Calculated properties

compound & symmetry & system & theory & density of states within about 0.4 eV of the Fermi level [states/eV per atom] \\
\hline
Mo2SeTe3 & Pm & +2% isotropic strain within the (001) plane & MS2 & 0.356 \\